DFT results

optPBE-vdW gives a neutral Mn-on-Co antisite defect (site 4 of 5) in Co5FeMn2B4 in Cm (36-atom supercell, referenced to the pure elements) (remark: doubtful: it includes the strain energy of another functional's geometry) a defect formation energy of -0.2 eV.

DFT-PBEsol gives a neutral Fe-on-Ta antisite defect (8-fold site) in FeW2Ta3 in P4/mmm (24-atom supercell, referenced to the pure elements) a defect formation energy of 1.4 eV.

PET-OMAD-S (machine-learned potential) predicts that a neutral Sb-on-Ga antisite defect (site 1 of 2) in GaInSb2 in R3m (32-atom supercell, referenced to the pure elements) has a defect formation energy of 1.0 eV.

DFT-r2SCAN gives a neutral W monovacancy in Al12W2NbTi in Pmmm (32-atom supercell, referenced to the pure elements) a defect formation energy of 0.9 eV.

DFT-r2SCAN predicts that a neutral Sc-on-Y antisite defect (site 1 of 2) in In3Sc2Y2N7 in R3m (42-atom supercell, referenced to the pure elements) has a defect formation energy of -0.4 eV.

DFT-HSE06 gives a neutral Ti monovacancy in AlPt2Ti in P4/mmm (32-atom supercell, referenced to the pure elements) (remark: doubtful: it includes the strain energy of another functional's geometry) a defect formation energy of 2.0 eV.

PET-OMat-S (machine-learned potential) predicts that a neutral S monovacancy (next to 3 Cr and 1 Cu) in Cr4CoCuS8 in F-43m (28-atom supercell, referenced to the pure elements) has a defect formation energy of 2.0 eV.

PET-MAD-S 1.6 (machine-learned potential) gives a neutral W-on-Nb antisite defect in MoW4Nb2Ta in Pmmm (32-atom supercell, referenced to the pure elements) a defect formation energy of 0.0 eV.

DFT-r2SCAN predicts that a neutral F monovacancy (site 1 of 6) in Zr2CuNaF11 in P-1 (30-atom supercell, referenced to the pure elements) has a defect formation energy of 4.1 eV.

DFT-PBEsol predicts that a neutral Mg monovacancy (20-fold site) in Al7Ag2Mg3 in R-3m (48-atom supercell, referenced to the pure elements) (remark: doubtful) has a defect formation energy of 1.1 eV.

DFT-PBEsol gives a neutral Sn-on-Na antisite defect (site 2 of 2) in SnCdNa2Cl6 in R3 (30-atom supercell, referenced to the pure elements) a defect formation energy of 3.6 eV.

DFT-HSE06 predicts that a neutral H interstitial in MgBaAsH in P4/nmm (32-atom supercell, referenced to the pure elements) (remark: doubtful: it includes the strain energy of another functional's geometry) has a defect formation energy of 1.4 eV.

DFT-HSE06 gives a neutral O interstitial in LaCo2SiP in I4mm (25-atom cell, from the pure elements) (remark: doubtful: it includes the strain energy of another functional's geometry) a defect formation energy of -1.7 eV.

DFT-HSE06 predicts that a neutral Ta monovacancy in WNb2TaC3 in R3m (28-atom supercell, referenced to the pure elements) (remark: doubtful: it includes the strain energy of another functional's geometry) has a defect formation energy of 4.5 eV.

DFT-r2SCAN gives a neutral Fe monovacancy in VFeO4-IV (24-atom supercell, referenced to the pure elements) (remark: not the ground state) a defect formation energy of 6.3 eV.

DFT-PBEsol gives a neutral Se vacancy in Sc3Bi2Se in C2/m (36-atom cell, from the pure elements) a defect formation energy of 4.4 eV.

SevenNet-0 (machine-learned potential) gives a neutral Pt monovacancy in PdPtFeV in I-4m2 (32-atom supercell, referenced to the pure elements) a defect formation energy of 2.2 eV.

mBEEF predicts that the neutral H interstitial in HgCd7Se7Te in Cm (32-atom supercell, referenced to the pure elements) (remark: doubtful: it includes the strain energy of another functional's geometry) has a defect formation energy of 1.5 eV.

MACE-MPA-0 (machine-learned potential) predicts that the neutral N interstitial in Pd4Hf3Mg in P4/mmm (32-atom supercell, referenced to the pure elements) has a defect formation energy of -1.7 eV.

DFT-HSE06 predicts that a neutral Hg monovacancy (next to 1 Se and 3 Te) in ZnHg2SeTe2 in P3m1 (24-atom supercell, referenced to the pure elements) (remark: doubtful: it includes the strain energy of another functional's geometry) has a defect formation energy of 1.9 eV.

DFT-r2SCAN predicts that a neutral Al-on-Pu antisite defect in C15 Al2Pu (24-atom host supercell, Pu-rich regime) has a defect formation energy of 2.1 eV.

DFT-r2SCAN predicts that a neutral In-on-Ti antisite in TiRuRhIn in F-43m (32-atom cell, from the pure elements) has a defect formation energy of 1.7 eV.

r2SCAN+rVV10 gives a neutral Zn-on-Mg antisite defect in Zn5MgS5Se in P3m1 (48-atom supercell, referenced to the pure elements) a defect formation energy of 1.3 eV.

MACE-MPA-0+D3(BJ) (machine-learned potential) predicts that a neutral Se-on-Mo antisite (next to 6 S) in Mo3SnS5Se3 in P3m1 (36-atom cell, from the pure elements) has a defect formation energy of 4.3 eV.

DFT-HSE06 gives a neutral N interstitial in AlGa7N5P3 in Pm (32-atom supercell, referenced to the pure elements) (remark: doubtful: it includes the strain energy of another functional's geometry) a defect formation energy of 2.5 eV.

DFT (LDA) predicts that a neutral Te-on-Pb antisite defect in CdPbSeTe in R3m (28-atom supercell, referenced to the pure elements) (remark: doubtful: it includes the strain energy of another functional's geometry) has a defect formation energy of 2.4 eV.

DFT-HSE06 predicts that a neutral V-on-Cr antisite in V2CrMn in Fm-3m (32-atom cell, from the pure elements) (remark: doubtful: it includes the strain energy of another functional's geometry) has a defect formation energy of -0.7 eV.

N12 predicts that a neutral O monovacancy (next to 1 Ta) in TaSr2O4 in I4/mmm (35-atom supercell, referenced to the pure elements) (remark: doubtful: it includes the strain energy of another functional's geometry) has a defect formation energy of 5.4 eV.

DFT-r2SCAN predicts that a neutral Yb monovacancy in In5CoYb in P4/mmm (28-atom supercell, referenced to the pure elements) has a defect formation energy of 2.4 eV.

DFT-HSE06 gives a neutral Ba vacancy in Ba2SnBi2 in P4/mbm (30-atom cell, from the pure elements) (remark: doubtful: it includes the strain energy of another functional's geometry) a defect formation energy of 2.7 eV.

rMS-RPBEl gives a neutral Se monovacancy (next to 2 Cd and 2 Zn) in Zn3HgCd2Se6 in Cm (36-atom supercell, referenced to the pure elements) (remark: doubtful: it includes the strain energy of another functional's geometry) a defect formation energy of 2.3 eV.

GAM predicts that a neutral Ti monovacancy (site 2 of 5) in Mo3Ti5N4 in Pmm2 (24-atom supercell, referenced to the pure elements) (remark: doubtful: it includes the strain energy of another functional's geometry) has a defect formation energy of 3.5 eV.